Crystal	Symmetry	System	Method	Result
alpha-GaN	-	temperature: 300, mass of: N, mass: 31.0	Boltzmann equation in r²SCAN, with N's mass set to 31	share of the lattice thermal conductivity that is tunnelling between modes at 300 K by the Boltzmann equation in r2SCAN, with one element's mass changed 0.08 %; share of the heat-carrying phonons' scattering that is by four-phonon collisions at 300 K by the Boltzmann equation in r2SCAN, with one element's mass changed 3.8 %; free path beyond which half of the heat is carried at 300 K by the Boltzmann equation in r2SCAN, with one element's mass changed 698.6 nm; lattice thermal conductivity along a at 300 K by the Boltzmann equation in r2SCAN, with one element's mass changed 152.52 W/(m K); lattice thermal conductivity along b at 300 K by the Boltzmann equation in r2SCAN, with one element's mass changed 152.52 W/(m K); lattice thermal conductivity along c at 300 K by the Boltzmann equation in r2SCAN, with one element's mass changed 146.67 W/(m K)
yttrium titanium nitride (Y2TiN3)	#164	-	DFT (r2SCAN)	energy of formation -1.83 eV/atom